Calculated properties

| Crystal | Space group | Case | Theory | Remark | Result |
|---|---|---|---|---|---|
| ferroelectric orthorhombic hafnia | - | Y substitutional on Hf (Y(Hf)), net spin 2 μB at charge +1 and 1 μB at charge 0 | DD-r²SCAN | the same atoms are lower as another defect; such values missed their lab check | vertical emission energy if radiative (electron capture at charge +1) 4.64 eV; vertical photoionization energy (hole release from charge +1) 2.23 eV |
| β-Si3N4 | P63/m | Si on N's site next to a vacancy of N, on the N site with 3 Si neighbours at a mean 1.74 Å and the N site with 3 Si neighbours at a mean 1.74 Å, net spin 0 μB at charge 0 and 1 μB at charge -1, in a metastable form at charge 0 | DD-r²SCAN | one charge is never the lowest (negative U); such values missed their lab check | vertical emission energy if radiative (electron capture at charge 0) 2.77 eV; vertical photoionization energy (electron release from charge -1) 4.31 eV; vertical emission energy if radiative (hole capture at charge -1) 2.64 eV; vertical photoionization energy (hole release from charge 0) 4.18 eV |